PBEsol+SOC run on rhombohedral CuAlF₆ (space group R3̄, No. 148) finished: calculated bandgap = 1.07 eV
vdW-DF2 run on In2Ge2O7 (space group Fd-3m) finished: calculated bandgap = 0.51 eV; vs observed: In2Ge2O7 (C2/m): band gap 4.43 eV